Calculated properties

HSE06+SOC predicts that Sr2MgP2 (space group Cmc21) has a relaxation-time-normalized electrical conductivity of the undoped crystal parallel to the a axis at 900 K of 5.4e-05 ×10¹⁸ per Ω m s, a ratio of b-axis electrical conductivity to relaxation time at 900 K without doping of 1.4e-05 ×10¹⁸ per Ω m s and a σ_cc/τ at zero doping and T = 900 K of 1.8e-05 ×10¹⁸ per Ω m s.

r2SCAN+SOC gives PbCl2-type ThS2 (space group Pnma) a relaxation-time-normalized electrical conductivity of the undoped crystal parallel to the a axis at 600 K of 7.6e-06 ×10¹⁸ per Ω m s, a ratio of b-axis electrical conductivity to relaxation time at 600 K without doping of 6.9e-06 ×10¹⁸ per Ω m s and a σ_cc/τ at zero doping and T = 600 K of 9.3e-06 ×10¹⁸ per Ω m s.